Computed values

According to DFT-r2SCAN, the (110) surface of FeAsTe [P21/c] (8.2 Å film) has a conduction band minimum below the vacuum level of 4.66 eV.
According to vdW-DF3-opt2, a sheet of HfZr2S6 [R-3] (1 layer) has a conduction band minimum below the vacuum level of 5.41 eV.
According to rVV10, Te2SeO7 [No. 31] has a directionally averaged hole effective mass (harmonic mean) of 1.939 m_0, a Voigt–Reuss–Hill shear modulus of 17.00 GPa, a Hill Young's modulus EH of 43.42 GPa and a Hill-averaged Poisson ratio of 0.277.
According to DFT-r2SCAN, the Ca3Co4Ga2 (110) surface [No. 12] (7.6 Å slab) has a net magnetization of 0.57 μ_B/atom.
According to DFT-HSE06, CdZn4S2Te3 [No. 8] has a smallest interatomic separation of 2.347 angstrom.
At the DFT-PBEsol level, Mg7CdSi4 [No. 215] shows an average volume per atom of 21.0 A^3/atom.
At the DFT (LDA) level, zinc gallium selenide (ZnGa2Se4) [No. 8] shows a density of states within about 0.4 eV of the Fermi energy of 0.120 states/eV per atom.
At the DFT-HSE06 level, Co7Pd4Ni5 [No. 25] (remark: doubtful: the cell isn't fully relaxed) shows an E_form of -0.18 eV atom⁻¹.